F-43m AlAs(110) on a Pca21 HfO2(110) substrate by r²SCAN+rVV10 with HSE06 band edges => hole barrier from AlAs into HfO2 3.28 eV, electron barrier from HfO2 into AlAs -0.783 eV